* GeSe, sheet, +0.75% biaxial strain in its plane: DFT (PBE) electron effective mass 0.21 mₑ
* AlBN2 (Cm), -0.5% biaxial strain in the (001) plane: PW91 electron effective mass 0.76 mₑ
* orthorhombic tungstic oxide (WO3) (Cmcm), +0.8% biaxial strain in the (010) plane: vdW-DF-cx electron effective mass 0.33 mₑ; vs lab value: unstrained WO3 (P21/c): electron mass = 0.9 m_e (298 K, approximate value)
* AlB3N4 (Pmm2), at 2 GPa: optB88-vdW electron effective mass 0.76 mₑ
* monoclinic SbSeS (C2/m): r2SCAN meta-GGA electron effective mass 0.26 mₑ
* rhombohedral Zn3Mg4O7 (R-3m), +3% uniaxial strain along [1-100]: r2SCAN meta-GGA electron effective mass 0.38 mₑ
* rhombohedral CdPbSe2 (R-3m), at 1 GPa: r2SCAN meta-GGA electron effective mass 0.20 mₑ
* Zn2Ta2O7 (Fd-3m): DFT-LDA electron effective mass 0.27 mₑ
* Mg3CdF8 (Cmmm), +4.5% uniaxial strain along [100], other dimensions held: vdW-DF electron effective mass 0.58 mₑ
* monoclinic PbGeSiN4 (Pm): DFT (PBEsol) electron effective mass 0.21 mₑ
* orthorhombic Ti3SrBa2O9 (Cmmm), +2% biaxial strain in the (001) plane: r2SCAN meta-GGA electron effective mass 0.66 mₑ
* trigonal ZnCd7S8 (P3m1), +0.8% biaxial strain in the (11-20) plane: DFT (PBEsol) electron effective mass 0.12 mₑ
* Mo4SeTe7 (Pm), -2.4% biaxial strain in the (001) plane: rev-vdW-DF2 (remark: doubtful) electron effective mass 0.44 mₑ
* lead dibromide (PbBr2), 2D form: r2SCAN meta-GGA electron effective mass 0.35 mₑ
* monoclinic MoW3S4Se4 (Pm): DFT (PBE) (remark: doubtful) electron effective mass 0.63 mₑ
* InGaTe2, sheet: DFT (PBE) electron effective mass 0.13 mₑ
* trigonal SnSi3O8 (P3m1): DFT-LDA electron effective mass 0.78 mₑ
* AgCd2GaS4 (Pmn21): r2SCAN meta-GGA electron effective mass 0.17 mₑ
* cubic ZrO2 (Fm-3m), at 5 GPa: mBJ electron effective mass 1.03 mₑ
* trigonal BAlAsN (P3m1): DFT-LDA electron effective mass 0.27 mₑ
* hexagonal GaInSeTe (P-6m2): PBE+D3(BJ) (remark: doubtful: the gap is so narrow that the bands may be inverted) electron effective mass 0.06 mₑ
* trigonal Al2ScBN4 (P3m1), on the lattice of GaAl2BN4: DFT-LDA electron effective mass 0.74 mₑ
* orthorhombic CSiO4 (C2221): PBE+D3(BJ) electron effective mass 0.57 mₑ
* orthorhombic In5Y3N8 (Cmm2), +1.2% biaxial strain in the (001) plane: rVV10 electron effective mass 0.17 mₑ